Simulation summary

DFT-PBEsol predicts that A15 trimolybdenum silicide in Pm-3n (remark: doubtful) has an electronic density of states near the Fermi level (within about 0.2 eV) of 0.500 states/eV per atom.
HSE06@PBE predicts that monoclinic Y2C2N4O in C2/c (biaxial ε∥ = +0.5%, (001) plane) has a theoretical energy gap of 4.82 eV.